Calculations on O substituting for S (site 3 of 3) in Pt5S3Se5Te2 (P3m1) (1 in 9) with rVV10 yield an electronic DOS in a window of about ±0.4 eV centered on the Fermi energy of 0.314 states/eV per atom.

Calculations on B2 RuAl (Pm-3m) with LDA yield an electronic DOS in a window of about ±0.4 eV centered on the Fermi energy of 0.765 states/eV per atom.

Calculations on the point defect V_Al⁰ (site 1 of 5) in ZnGa3Al12 (P4/mmm) (32 atoms per supercell) with r2SCAN yield an electronic DOS in a window of about ±0.4 eV centered on the Fermi energy of 0.369 states/eV per atom.

Calculations on a neutral Si vacancy (next to 8 Co and 2 Ni) in Co3NiSi2 (Pmn21) (24-atom cell) with PBEsol yield an electronic DOS in a window of about ±0.4 eV centered on the Fermi energy of 1.024 states/eV per atom, a spin polarisation of the electronic states near the Fermi level of -20.06 %, a M_tot per cell of 6.139 μB and a largest single-site spin moment (m_max) of 0.817 μB.

With r2SCAN, we obtain for the point defect Bi_Y⁰ in Y4Bi3 (I-43d) (28 atoms per supercell) an electronic DOS in a window of about ±0.4 eV centered on the Fermi energy of 0.804 states/eV per atom.

With BEEF-vdW, we obtain for Sr3HfV2O9 (P-3m1) an electronic DOS in a window of about ±0.4 eV centered on the Fermi energy of 0.245 states/eV per atom, a spin polarisation of the electronic states near the Fermi level of 74.91 % and a largest single-site spin moment (m_max) of 0.967 μB.

With r2SCAN, we obtain for WPd12Sn3 (P4/mmm) an electronic DOS in a window of about ±0.4 eV centered on the Fermi energy of 0.490 states/eV per atom.

Calculations on ZrVS2Se2 (P-3m1) with rev-vdW-DF2 yield an electronic DOS in a window of about ±0.4 eV centered on the Fermi energy of 0.446 states/eV per atom, a spin polarisation of the electronic states near the Fermi level of 51.31 % and a largest single-site spin moment (m_max) of 1.098 μB.

With PBEsol, we obtain for the point defect Cr_Mn in MnPtNi2N (P4/mmm) (1 in every 8 substituted) (remark: doubtful: it relaxed to a cell whose proportions differ from the given one's by over 8%) an electronic DOS in a window of about ±0.4 eV centered on the Fermi energy of 0.993 states/eV per atom, a spin polarisation of the electronic states near the Fermi level of -3.98 %, a M_tot per cell of 2.359 μB and a largest single-site spin moment (m_max) of 2.702 μB.

Calculations on the point defect Au_Pt in BaCaPtAl (R3m) (dopant: Au, 25%) with MS-B86bl yield an electronic DOS in a window of about ±0.4 eV centered on the Fermi energy of 0.892 states/eV per atom.

With r2SCAN+SOC, we obtain for the point defect Ca_Rb (10-fold site) in Rb3As2 (C2/c) (1 in every 18 substituted) an electronic DOS in a window of about ±0.4 eV centered on the Fermi energy of 0.734 states/eV per atom.

With PBEsol, we obtain for Cs2Rb2Cd4Sb3As (I4mm) an electronic DOS in a window of about ±0.4 eV centered on the Fermi energy of 0.106 states/eV per atom, a Voigt–Reuss–Hill shear modulus of 11.39 GPa, an E_VRH of 28.80 GPa, a maximum zone-centre vibrational frequency of the computational cell of 152.4 cm⁻¹, a mixing energy relative to CsRbCd2Sb2 and CsRbCd2As2 in the P4mm structure of 7.909 meV atom⁻¹ and a Poisson's ratio (Voigt–Reuss–Hill average) of 0.264.

With HSE06, we obtain for the point defect Al_Mg⁰ in Mg2Pt4AlSi3 (P-4m2) (40 atoms per supercell) an electronic DOS in a window of about ±0.4 eV centered on the Fermi energy of 0.332 states/eV per atom.

With PBEsol, we obtain for FeAg3C6N6 (P-31m) an electronic DOS in a window of about ±0.4 eV centered on the Fermi energy of 0.393 states/eV per atom, a spin polarisation of the electronic states near the Fermi level of -50.38 % and a largest single-site spin moment (m_max) of 0.667 μB.

With r2SCAN, we obtain for the point defect V_Si⁰ (8-fold site) in Nb5Si4 (P63/mcm) (36 atoms per supercell) an electronic DOS in a window of about ±0.4 eV centered on the Fermi energy of 0.468 states/eV per atom.

With PBEsol, we obtain for In substituting for Ga (site 1 of 3) in Sr2Au3Ga4Sb (C222) (1 in 12) an electronic DOS in a window of about ±0.4 eV centered on the Fermi energy of 0.382 states/eV per atom.